Calculated properties

DFT-r2SCAN predicts that the (001) facet of alpha-PrIr₂Si₂ has a surface energy of 1.51 J/m2.